DFT results

vdW-DF-C09 run on boron monophosphide, slab model of the (110) surface, t ≈ 11 Å, outermost P atoms replaced with As finished: theoretical E_gap = 0.4 eV
RPBE run on HfPtS2Se2 (space group Imm2), (110)-oriented surface, film 15.8 angstroms in thickness (remark: doubtful: it includes the strain energy of another functional's geometry) finished: specific surface energy = 0.4 J/m²
r2SCAN run on MoWSe3Te, nanosheet (remark: doubtful) finished: VBM depth below vacuum = 5.1 eV
MACE-MPA-0 (machine-learned potential) run on Mg2ZnO3 (space group C2/m) finished: volume per atom = 10 Å3/atom
PBE run on NiAs-type SnCu (space group P63/mmc) finished: electronic DOS in a window of about ±0.4 eV centered on the Fermi energy = 0.363 states/eV per atom
PET-OMat-S (machine-learned potential) run on CrMoCN (space group P3m1), (11-20)-oriented surface, film 5.6 angstroms in thickness finished: specific surface energy = 2.0 J/m²
PBE run on columbite-type tin(IV) oxide, In atom occupying a Sn lattice site, 1-in-8 replacement finished: length of lattice vector a = 4.789 Å, cell length b = 5.875 Å, unit-cell edge length c = 5.345 Å, average bond length at the dopant site (6 nearest neighbors) = 2.178 Å, relative change in volume per atom = 1.601 %
PET-OMat-S+D3(BJ) (machine-learned potential) run on Ga5AlSb6 (space group C222) finished: E_f = -0.1 eV per atom